Calculated properties

We ran HSE06 hybrid DFT on full-Heusler Co2FeSi and found that its magnetization M is 1.5 μB per atom. Experiment gives it a saturation moment per atom of 1.48 μB (full Heusler).

We ran r2SCAN meta-GGA on Fe5 Ga1 [#123] (on the lattice of Fe5Si) and found that its magnetization M is 2.1 μB per atom.

We ran MS0 on DyCuNiGe2 [I-4m2] and found that its magnetization M is 1.0 μB per atom.

When Cr1 Ni3 [#59] is calculated with DFT (PBEsol), the magnetization M is 0.0 μB per atom.

We ran HSE06 hybrid DFT on Ru2 Sc1 Ti2 V2 Zr1 [#115] and found that its magnetization M is 0.0 μB per atom.

We ran HISS on Mn2Fe3Rh2Ni3 [P4/mmm] and found that its magnetization M is 2.0 μB per atom.

We ran DFT-LDA on ZrCo5 [Cmmm] and found that its magnetization M is 0.9 μB per atom.

When NiAlF6 [R-3] is calculated with DFT (PBEsol), the magnetization M is 0.1 μB per atom.

We ran r2SCANh on Cu1 F6 Ge1 [#163] and found that its magnetization M is 0.1 μB per atom.

We ran r2SCAN meta-GGA on Ir1 Ni3 V4 [#166] (at 3 GPa) (remark: doubtful) and found that its magnetization M is 0.3 μB per atom.

We ran r2SCAN meta-GGA on Co4 Ge2 Ni1 [#166] and found that its magnetization M is 0.4 μB per atom.

When ludlockite PbFe4As10O22 (+0.5% biaxial strain in the (001) plane) is calculated with r2SCAN+rVV10 (remark: not the ground state), the magnetization M is 0.5 μB per atom.

We ran r2SCAN meta-GGA on Co1 Ir1 Ti6 [#139] (+6.75% shear strain between [110] and [001]) and found that its magnetization M is 0.1 μB per atom.

When Cr1 Ge1 Mn1 [#194] is calculated with DFT-LDA (remark: doubtful), the magnetization M is 0.1 μB per atom.

When Cr1 Cu1 Pt2 [#123] is calculated with DFT-LDA, the magnetization M is 0.0 μB per atom.

When Cr1 Mn2 Te6 [#12] is calculated with mBEEF, the magnetization M is 1.0 μB per atom.

We ran DFT (PBEsol) on Cu3 Ge4 O12 Sr1 [#204] (+2% biaxial strain in the (001) plane, other dimensions held) and found that its magnetization M is 0.1 μB per atom.

We ran r2SCAN meta-GGA on In1 Pd2 Pr1 [#225] (on the lattice of PrAg2In) and found that its magnetization M is 0.6 μB per atom.

We ran DFT (PBEsol) on Co5 Pt2 [#12] and found that its magnetization M is 1.3 μB per atom.

We ran DFT (PBEsol) on Ga3 Ir1 Ni12 [#123] and found that its magnetization M is 0.2 μB per atom.

We ran HSE06 hybrid DFT on Ti2MnPd2CoAl2 [P-4m2] (remark: doubtful) and found that its magnetization M is 0.2 μB per atom.

When Fe1 Ni9 Zn2 [#123] (-3% biaxial strain in the (001) plane, other dimensions held) is calculated with r2SCAN meta-GGA, the magnetization M is 0.6 μB per atom.

We ran r2SCAN meta-GGA on Mn4GaC2As [P-6m2] (spins ferromagnetic) and found that its magnetization M is 1.2 μB per atom.

When Ba1 Co2 Si1 [#194] (-2.4% biaxial strain in the (0001) plane) is calculated with DFT-LDA, the magnetization M is 0.0 μB per atom.